Computed values

Y5In2O2 (Imma) | anisotropic Eliashberg theory in r2SCAN | r2SCAN superconducting critical temperature from the anisotropic Eliashberg equations with any spin–orbit coupling (SOC) correction applied: 0.0 K
orthorhombic Ti₃RuRh₂SiP₂ (Amm2), spin-orbit: if heavy | anisotropic Eliashberg theory in r2SCAN | r2SCAN superconducting critical temperature from the anisotropic Eliashberg equations with any spin–orbit coupling (SOC) correction applied: 2.2 K
tetragonal LaCoBN (P4/nmm), spin-orbit: if heavy | anisotropic Eliashberg theory in r2SCAN | r2SCAN superconducting critical temperature from the anisotropic Eliashberg equations with any spin–orbit coupling (SOC) correction applied: 0.0 K
V6RhGa (Pm-3), spin-orbit: if heavy | anisotropic Eliashberg theory in r2SCAN | r2SCAN superconducting critical temperature from the anisotropic Eliashberg equations with any spin–orbit coupling (SOC) correction applied: 8.1 K
Ga4Al5 (R-3m), spin-orbit: if heavy | anisotropic Eliashberg theory in r2SCAN | r2SCAN superconducting critical temperature from the anisotropic Eliashberg equations with any spin–orbit coupling (SOC) correction applied: 3.7 K
orthorhombic Fe₄RuSi₅ (Pmma), spin-orbit: if heavy | anisotropic Eliashberg theory in r2SCAN | r2SCAN superconducting critical temperature from the anisotropic Eliashberg equations with any spin–orbit coupling (SOC) correction applied: 0.0 K
tetragonal ZrNb₁₂N (I4/mmm), spin-orbit: if heavy | anisotropic Eliashberg theory in r2SCAN | r2SCAN superconducting critical temperature from the anisotropic Eliashberg equations with any spin–orbit coupling (SOC) correction applied: 13.6 K
hexagonal Y₃Al₅Si (P6̄2m), spin-orbit: if heavy | anisotropic Eliashberg theory in r2SCAN | r2SCAN superconducting critical temperature from the anisotropic Eliashberg equations with any spin–orbit coupling (SOC) correction applied: 0.0 K
tetragonal Zr₅Ni₄P₄ (I4/m) | anisotropic Eliashberg theory in r2SCAN | r2SCAN superconducting critical temperature from the anisotropic Eliashberg equations with any spin–orbit coupling (SOC) correction applied: 0.1 K
ZrNbCu (P4/nmm), spin-orbit: if heavy | anisotropic Eliashberg theory in r2SCAN | r2SCAN superconducting critical temperature from the anisotropic Eliashberg equations with any spin–orbit coupling (SOC) correction applied: 5.2 K
antiperovskite Sc₃InB (Pm3̄m), spin-orbit: if heavy | anisotropic Eliashberg theory in r2SCAN | r2SCAN superconducting critical temperature from the anisotropic Eliashberg equations with any spin–orbit coupling (SOC) correction applied: 3.8 K
trigonal ZrNbC₂ (P3̄m1), spin-orbit: if heavy | anisotropic Eliashberg theory in r2SCAN | r2SCAN superconducting critical temperature from the anisotropic Eliashberg equations with any spin–orbit coupling (SOC) correction applied: 9.7 K
ScZrN2 (R-3m), spin-orbit: if heavy | anisotropic Eliashberg theory in r2SCAN | r2SCAN superconducting critical temperature from the anisotropic Eliashberg equations with any spin–orbit coupling (SOC) correction applied: 4.1 K
C49 titanium disilicide (Cmcm), spin-orbit: if heavy | anisotropic Eliashberg theory in r2SCAN | r2SCAN superconducting critical temperature from the anisotropic Eliashberg equations with any spin–orbit coupling (SOC) correction applied: 0.0 K
Sc5SiSe4 (I4/m) | anisotropic Eliashberg theory in r2SCAN | r2SCAN superconducting critical temperature from the anisotropic Eliashberg equations with any spin–orbit coupling (SOC) correction applied: 0.1 K
rhombohedral Li₂AlB₂ (R3̄m), spin-orbit: if heavy | anisotropic Eliashberg theory in r2SCAN | r2SCAN superconducting critical temperature from the anisotropic Eliashberg equations with any spin–orbit coupling (SOC) correction applied: 34.3 K
rhombohedral Ti₅ON₄ (R3̄m), spin-orbit: if heavy | anisotropic Eliashberg theory in r2SCAN | r2SCAN superconducting critical temperature from the anisotropic Eliashberg equations with any spin–orbit coupling (SOC) correction applied: 24.3 K
hexagonal Tc₇Ni (P6̄m2), spin-orbit: if heavy | anisotropic Eliashberg theory in r2SCAN | r2SCAN superconducting critical temperature from the anisotropic Eliashberg equations with any spin–orbit coupling (SOC) correction applied: 12.9 K
LiSc2O3 (I4/mmm), spin-orbit: if heavy | anisotropic Eliashberg theory in r2SCAN | r2SCAN superconducting critical temperature from the anisotropic Eliashberg equations with any spin–orbit coupling (SOC) correction applied: 1.9 K
cubic Y₃AlO (Pm3̄m), spin-orbit: if heavy | anisotropic Eliashberg theory in r2SCAN | r2SCAN superconducting critical temperature from the anisotropic Eliashberg equations with any spin–orbit coupling (SOC) correction applied: 1.0 K
rhombohedral Mg₅B₆O₂ (R3̄m), spin-orbit: if heavy | anisotropic Eliashberg theory in r2SCAN | r2SCAN superconducting critical temperature from the anisotropic Eliashberg equations with any spin–orbit coupling (SOC) correction applied: 32.5 K
hexagonal Nb₄BAs₃ (P6₃/mmc), spin-orbit: if heavy | anisotropic Eliashberg theory in r2SCAN | r2SCAN superconducting critical temperature from the anisotropic Eliashberg equations with any spin–orbit coupling (SOC) correction applied: 0.0 K
rhombohedral Li₂Zr₃N₄ (R3̄m), spin-orbit: if heavy | anisotropic Eliashberg theory in r2SCAN | r2SCAN superconducting critical temperature from the anisotropic Eliashberg equations with any spin–orbit coupling (SOC) correction applied: 18.9 K
tetragonal Nb₂MoSe (P4/nmm), spin-orbit: if heavy | anisotropic Eliashberg theory in r2SCAN | r2SCAN superconducting critical temperature from the anisotropic Eliashberg equations with any spin–orbit coupling (SOC) correction applied: 11.1 K
Nb2Mo2C3 (C2/m), spin-orbit: if heavy | anisotropic Eliashberg theory in r2SCAN | r2SCAN superconducting critical temperature from the anisotropic Eliashberg equations with any spin–orbit coupling (SOC) correction applied: 9.4 K
tetragonal ordered Ba₀.₅Ca₀.₅Al₄ (P4/mmm), spin-orbit: if heavy | anisotropic Eliashberg theory in r2SCAN | r2SCAN superconducting critical temperature from the anisotropic Eliashberg equations with any spin–orbit coupling (SOC) correction applied: 0.2 K
rhombohedral ScNb₂MoC₃H (R3m), spin-orbit: if heavy | anisotropic Eliashberg theory in r2SCAN | r2SCAN superconducting critical temperature from the anisotropic Eliashberg equations with any spin–orbit coupling (SOC) correction applied: 7.7 K
ScZrC2 (R-3m), spin-orbit: if heavy | anisotropic Eliashberg theory in r2SCAN | r2SCAN superconducting critical temperature from the anisotropic Eliashberg equations with any spin–orbit coupling (SOC) correction applied: 2.8 K
rhombohedral Li₂MgB₂ (R3̄m), spin-orbit: if heavy | anisotropic Eliashberg theory in r2SCAN | r2SCAN superconducting critical temperature from the anisotropic Eliashberg equations with any spin–orbit coupling (SOC) correction applied: 35.1 K
Ti5C4H (P3m1) | anisotropic Eliashberg theory in r2SCAN | r2SCAN superconducting critical temperature from the anisotropic Eliashberg equations with any spin–orbit coupling (SOC) correction applied: 0.0 K
monoclinic titanium(III) oxide (C2/m), spin-orbit: if heavy | anisotropic Eliashberg theory in r2SCAN | r2SCAN superconducting critical temperature from the anisotropic Eliashberg equations with any spin–orbit coupling (SOC) correction applied: 1.7 K
tetragonal ordered Ba₀.₅Ca₀.₅Si₂ (I4̄m2), spin-orbit: if heavy | anisotropic Eliashberg theory in r2SCAN | r2SCAN superconducting critical temperature from the anisotropic Eliashberg equations with any spin–orbit coupling (SOC) correction applied: 0.7 K